Calculated properties

PBEsol gives Ni at the Σ11 (113)[1-10] symmetric tilt grain boundary in bcc Mo (1.01 solute atoms per nm²) (remark: the same calculation in r2SCAN missed its lab check) a segregation energy from its most stable site in bulk Mo (negative if bound) (most stable site) of -1.40 eV.